Computed values

## ZrSc₆Se₈ in I4/mmm, Zrᵢ× defect, 30-atom cell
SCAN results
N(E) within ~0.4 eV of E_F: 0.486 states/eV per atom

## In₂LaKCl₆ in R3, Se_Cl defect (site 2 of 2), 1 in 18
PET-OMat-S (machine-learned potential) results
substitution energy E_sub: 2.4 eV

## Zn₃Sr₂O₅, slab model of the (010) surface, about 8 Å thick (on the ordered crystal's own axes), with Hg for the outermost Zn
DFT-LDA results
electron affinity: 4.2 eV

## (101̄1)-oriented Pd₄Mo surface in R3̄m, 4.7 Å film
GGA-PBEsol results
specific surface energy: 2.1 J m⁻²

## Al₂Sm₂SrO₇ in I4/mmm
HSE results
calculated largest spacing between adjacent energy levels near the Fermi level: 3.175 eV
calculated electronic gap between occupied and empty levels: 3.175 eV
highest spin magnetic moment among all atomic sites: 4.886 μ_B

## Cd₅MgS₄Te₂ in Cm, V_Cd× defect (site 3 of 5), 36-atom cell
GGA-PBEsol results
remark: doubtful: the moment doesn't fit the electron count, so bands are partly filled on this k-mesh
net magnetic moment of the simulation cell (spin only): 0.957 μ_B
highest spin magnetic moment among all atomic sites: 0.102 μ_B

## Au8Cu7Mo in Fmmm, close pair
PET-MAD-S 1.6 (machine-learned potential) results
binding energy E_b of the defect pair (negative for attraction): -1.431 eV

## (100)-oriented Al₅P₂AsSb₂ surface in Imm2, 4.1 Å film
MS2 results
remark: doubtful: it includes the strain energy of another functional's geometry
specific surface energy: 0.7 J m⁻²

## ordered Sn₀.₀₆₂₅Ge₀.₇₅Si₀.₁₈₇₅ in P3m1, V_Si× defect (site 3 of 3), 64-atom cell, from the pure elements
SG4 results
remark: doubtful: it includes the strain energy of another functional's geometry
defect formation enthalpy ΔH_f: 2.0 eV

## Co₈MoNb₃ in Cm, Nb_Co× defect (site 6 of 6), 36-atom cell
GGA-PBEsol results
N(E) within ~0.4 eV of E_F: 1.404 states/eV per atom

## Zn₃CuRh₄ in I4/mmm, Rh_Zn× defect (site 2 of 2), 32-atom cell, from the pure elements
BEEF-vdW results
remark: doubtful: it includes the strain energy of another functional's geometry
defect formation enthalpy ΔH_f: 1.1 eV

## (100)-oriented SnNi₅ surface in Cmmm, 5.5 Å film
BEEF-vdW results
remark: doubtful: it includes the strain energy of another functional's geometry
specific surface energy: 1.7 J m⁻²

## In₆TeS₃Se₂ in Cm, two-dimensional (2D) nanosheet, 1 layer
rev-vdW-DF2 results
calculated band gap: 1.3 eV

## CoRh in P4mm
PET-OMat-S (machine-learned potential) results
V/N: 13 Å³ per atom

## Ga₇PAs₂Sb₄ in Imm2, V_Sb× defect (site 4 of 4), 28-atom cell
HSE results
calculated electronic gap between occupied and empty levels: 0.000 eV

## (101̄0)-oriented Ga₃Ni₂RhZr₃ surface in P6̄2m, 17.9 Å film
HSE results
remark: doubtful: it includes the strain energy of another functional's geometry
specific surface energy: 2.3 J m⁻²

## Zn₂HgMg₃Te₆ in P3m1, Mg_Te× defect (site 4 of 6), 36-atom cell
N12 results
calculated largest spacing between adjacent energy levels near the Fermi level: 0.370 eV
calculated electronic gap between occupied and empty levels: 0.000 eV

## InNaK₂Br₄ in P2/m, V_Na× defect, 32-atom cell, from the pure elements
r2SCAN+D3(BJ) results
defect formation enthalpy ΔH_f: 3.3 eV

## (100)-oriented Ag₂FeLa₅ surface in Pbam, 9.1 Å film
r²SCAN results
remark: doubtful: it includes the strain energy of another functional's geometry
specific surface energy: 0.6 J m⁻²

## AlMo₅Nb₆ in Immm
PET-MAD-S 1.6 (machine-learned potential) results
V/N: 17 Å³ per atom

## Cr₃Mo₅N₈ in P3m1
r2SCAN+rVV10 results
N(E) within ~0.4 eV of E_F: 0.524 states/eV per atom

## Y2BiTe in R-3m
DFT-LDA results
N(E) within ~0.2 eV of E_F: 0.449 states/eV per atom
mean carrier speed at the Fermi energy: 6.080 10⁵ m/s

## ScIn2AlO6 in C2/m, N substituting for O (3-fold site), 1 in 24
r²SCAN results
substitution energy E_sub: 4.7 eV

## AuCuCa₂ in Cmmm
HSEsol results
N(E) within ~0.4 eV of E_F: 0.556 states/eV per atom